crystal, system, method, remark, activation barrier relative to the adsorbed reactant [eV], reverse activation barrier from the separately adsorbed products [eV]
N₂H₄* → 2 NH₂* reaction on the (101̄5) facet of Ru carrying 1.8 EtCp ligands per nm², A = 1.69 nm², optB88-vdW//rev-vdW-DF2, the same calculation in rev-vdW-DF2 missed its lab check on clean surfaces' barriers, 0.23, 2.84